First-principles data

Crystal  Symmetry  System  Functional  Result
tetragonal Ti5Pt4Au  P4/mmm  -  PBEsol  volume per atom 15 Å^3/atom
Ti2NbCu6Al3  P4/mmm  -1% biaxial strain in the (001) plane  PET-OMat-S (machine-learned potential)  total energy per atom referenced to zero strain 0.903 meV per atom; mean biaxial stress (tension positive) -1.013 GPa
orthorhombic TaNbO4  Pmn2_1  at 20 GPa  r2SCAN  volume per atom 11 Å^3/atom
rhombohedral CsRhS2  R3m  -  PBEsol+SOC  CBM effective mass 0.48 mₑ
tetragonal Eu2STe  P4/mmm  +2% uniaxial strain along [100]  PBEsol  c 6.093 Å; calculated density 6.760 g/cm³; nearest-neighbor distance averaged over all atoms 3.047 Å; shortest bond length from Eu to its first coordination sphere 3.047 Å; longest Eu bond length in the first coordination shell 3.058 Å; mean ε_trans -0.560 %
hexagonal Cu6CoNi  P-6m2  -  MGGAC  near-Fermi-level density of states (DOS, window half-width ≈ 0.2 eV) 0.446 states/eV per atom; largest atomic spin magnetic moment 1.979 μB
tetragonal AgSc2CSn  P4/mmm  -  r2SCAN-L  heat of formation -0.4 eV atom⁻¹
Ga3Al4P6Sb  R3m  -  PET-MAD-S 1.6 (machine-learned potential)  isotropic shear modulus μ (Hill approximation) 43.51 GPa; isotropic Young's modulus in the Voigt–Reuss–Hill (VRH) scheme 109.3 GPa; C11 138.3 GPa; C12 45.41 GPa; C13 37.99 GPa; C33 154.2 GPa
Sr2GeO4  Ama2  -  HSE06  calculated minimum direct band gap 4.940 eV
tetragonal SrIrNiBiSb  P4/nmm  -  r2SCAN  volume per atom 22 Å^3/atom
orthorhombic La2CuSn6  Amm2  +3% biaxial strain in the (001) plane  r2SCAN  longest Cu bond length in the first coordination shell 2.655 Å; strain perpendicular to the (001) plane -1.568 %
tetragonal Al4GaN5  I-4  -  HSE06  calculated minimum direct band gap 4.976 eV